Simulation summary

When SrAg2SeTe(11-20) (No. 156) (film thickness 9.0 Å) is calculated with MS0, the electron affinity (EA) is 3.15 eV.

We ran DFT (PBEsol) on ZrSnO4(100) (No. 119) (film thickness 5.9 Å) and found that its electron affinity (EA) is 3.94 eV.